cobalt iron silicide Co2FeSi (space group Fm-3m, #225), Cu_Co defect, 1 in every 16 substituted by r2SCAN -> lattice constant a 5.607 Å, mean distance from the doped site to its 8 nearest neighbours 2.442 Å, change in volume per atom 0.379 %
ZnTe (space group F-43m), Hf substituting for Zn, 1 in 16 by MACE-MPA-0 (machine-learned potential) -> substitution energy 1.01 eV
In2Au2Sn intermetallic (space group P21/m, #11), (010) slab, 7.1 Å thick film by LDA -> work function 4.52 eV
SrPbHf2O6 (space group Amm2), Nb substituting for Hf, 1 in 6 by HSE06 -> lattice constant a 4.134 Å, lattice constant b 8.196 Å, lattice constant c 8.235 Å, mean distance from the doped site to its 6 nearest neighbours 2.062 Å, change in volume per atom -0.424 %
La2Cu2Ga intermetallic (space group C2/m, #12), v_La^0 defect, 35-site supercell by HISS -> density of states within about 0.4 eV of the Fermi level 0.553 states/eV per atom
CrFe2Al intermetallic (space group P4/mmm, #123) by r²SCAN-L -> theoretical band gap 0.00 eV
magnesium bismuth vanadium oxide Mg2BiVO6 (space group Cmcm, #63), S_O defect (4-fold site), 1 in every 24 substituted by vdW-DF-cx (remark: doubtful: it includes the strain energy of another functional's geometry) -> substitution energy 3.10 eV
calcium zirconium titanium oxide CaZrTi2O7 (space group C2, #5), P_O defect (site 3 of 4), 1 in every 21 substituted by r2SCAN -> net spin moment of the cell 1 μB, largest spin moment on one atom 0.469 μB
ScAuO3 (space group Cmmm), neutral Sc vacancy, 30-atom cell by HSE06 -> theoretical gap between filled and empty levels 0.673 eV, net spin moment of the cell 3 μB, largest spin moment on one atom 0.676 μB
zirconium niobium nitride ZrNb3N4 (space group P-6m2, #187) by PBEsol -> elastic constant C33 648.9 GPa, elastic constant C44 180.0 GPa, Poisson's ratio (Hill average) 0.244, longitudinal speed of sound in a polycrystal 8.411 km/s, transverse speed of sound in a polycrystal 4.894 km/s, elastic Debye temperature 732.9 K
Al8P5Bi3 (space group Pm, #6) by HSE06 -> theoretical band gap 0.53 eV
scandium copper oxide ScCu2O4 (space group I41/a, #88), He_i^0 defect, 28-site supercell by PBEsol+DMFT -> largest lasting moment of a d shell in the paramagnet 0.574 μB, largest instantaneous moment of a d shell 0.886 μB